Calculated properties

compound	space group	system	method	CBM depth below vacuum [eV]	observed
zinc-blende GaP(110) surface	F-43m	9.6 Å thick	DFT-r2SCAN	4.30	electron affinity = 3.45 eV (single crystal, (110) face, cleaved surface, approximate preliminary value, photoemission)
rhombohedral Sb2Se3	-	nanosheet, layer count 2	PBE+D3	4.98	Sb2Se3 (Pnma): electron affinity = 4.15 eV
Sr2PbO4-type Cd2SnO4(010) surface	-	14.9 Å thick	DFT-PBEsol	5.38	-
tetragonal Ga2AlP3(100) surface	I-4m2	7.7 Å thick	PBE+D3	4.14	-
orthorhombic SnSi5(010) surface	Imm2	5.9 Å thick hydrogen-passivated film	r2SCAN+rVV10	3.15	-
rhombohedral InGaZnO4(11-20) surface	R3m	6.6 Å thick	vdW-DF	4.72	-
wurtzite MgTe(11-20) surface	P63mc	11.5 Å thick	DFT-PBE	3.24	-
trigonal MgZnSe2(11-20) surface	P3m1	4.1 Å thick	HSE06@PBE	3.05	-
alpha-Al2O3(0001) surface	R-3c	6.5 Å thick	r2SCAN+D4	1.49	Al2O3 (phase not stated): electron affinity = 1.92 eV
rhombohedral Sb2S3	R-3m	nanosheet, thickness 1 layer	PBE+D3	5.36	-
GaBO2S	Ima2	(010) surface, 18.0 Å film	DFT (LDA)	5.35	-
rhombohedral CdHgSeTe(11-20) surface	R3m	6.7 Å thick	DFT-PBEsol	4.35	-
trigonal CdZn3O4(11-20) surface	P3m1	8.4 Å thick	DFT (LDA)	5.37	-
Cs2SiF6	Fm-3m	(110) surface, 6.3 Å film	HSE06@PBE	1.17	-
orthorhombic MgGeN2(010) surface	-	16.6 Å thick	PBE+D3	3.19	-
orthorhombic In3Al2As2Sb3(100) surface	Imm2	8.9 Å thick	DFT-PBE	3.99	-